Formula; Method; Remark; Result
GaN/Ga0.875Al0.125N heterojunction on a (0001) GaN substrate; HSE06 with spin–orbit coupling; this method failed a lab check: barrier for holes; valence band lineup (GaN measured from Ga0.875Al0.125N) 0.089 eV
La on an In2AsP(110) substrate; r2SCAN with HSE06 band edges; "this method failed a lab check: a barrier's change between two contacts on one III–V crystal; this method failed a lab check: a barrier's change between two nitrides or other such compounds on Si or Ge"; "n-type SBH 0.05 eV; p-type SBH 0.70 eV"
LaIn0.25Al0.75O3/SrTi0.75Hf0.25O3 heterojunction on a (001) LaIn0.25Al0.75O3 substrate; a dielectric-dependent hybrid with spin–orbit coupling; this method failed a lab check: barrier for electrons; conduction band lineup (SrTi0.75Hf0.25O3 measured from LaIn0.25Al0.75O3) -2.475 eV
tetragonal zirconia-type ZrO2(001) covered by Cd(0001); r2SCAN+rVV10; this method failed a lab check: a work of adhesion's change between two substrates; "ideal work of separation 0.53 J/m^2; work of adhesion (capped at twice the metal surface energy) 0.53 J/m^2; contact angle 81 deg"